Na2PtTe2 (Cmc21), As substituting for Te (5-fold site), 1 in 12
functional: r²SCAN
energy of substitution: 1.09 eV

Ba2Bi2NiTe2O12 (R-3)
functional: HSE
computed bandgap energy: 4.41 eV

Mo₃VNb (Cmcm), (001) facet, 6.6-Å-thick slab
functional: GGA-PBEsol
work function Φ: 4.73 eV

MoTa₂Si₂ (P4/mbm), (100) facet, 13.1-Å-thick slab
functional: r²SCAN
N(E) within ~0.2 eV of EF: 0.427 states/eV per atom

Pd5ZnSe (P4/mmm), S substituting for Se, 1 in 4
functional: GGA-PBEsol
N(E) within ~0.4 eV of EF: 0.331 states/eV per atom

CuBr2 (C2/m), sheet, 3 layers
functional: r²SCAN+rVV10
computed bandgap energy: 0.00 eV

BaRuRhP2 (I-4m2)
functional: GGA-PBEsol
E_f: -1.04 eV atom⁻¹

LaRhNiSnAs (P4/nmm), (101) surface, 11.9 Å film
functional: optPBE-vdW
N(E) within ~0.2 eV of EF: 0.672 states/eV per atom

SnSr₂O₄ (P4₂/ncm), substitutional manganese impurity at the tin site, 1-in-4 replacement
functional: r²SCAN
remark: doubtful
energy of substitution: -0.72 eV

BaSiSe₃ (C2/m), substitutional arsenic impurity at the selenium site (3-fold site), 4.17% As doping
functional: r²SCAN
net spin magnetization integrated over the cell: 1 μB
highest spin magnetic moment among all atomic sites: 0.363 μB

Cu₄Ag₅ (Fmm2), (010) facet, 11.8-Å-thick slab
functional: r²SCAN
work function Φ: 4.27 eV

AlGa₂Ru₃ (Cmmm), (100) facet, 4.2-Å-thick slab
functional: GGA-PBEsol
N(E) within ~0.2 eV of EF: 1.536 states/eV per atom

CoTi2S4 (C2/m), (001) surface, 15.3 Å film
functional: SevenNet-l3i5 (machine-learned potential)
E_surf: 1.33 J m⁻²

ordered Cd₀.₅Hg₀.₅Te (Pnma)
functional: Stillinger-Weber (force field)
volume: 42.4 Å³/atom

Ni3Ti-type Pt₃Ti, (0001) facet, 6.7-Å-thick slab
functional: HSEsol
remark: doubtful: it includes the strain energy of another functional's geometry
E_surf: 2.32 J m⁻²

cubic ZrC, substitutional lithium impurity at the zirconium site, 1-in-16 replacement
functional: r²SCAN
energy of substitution: 6.20 eV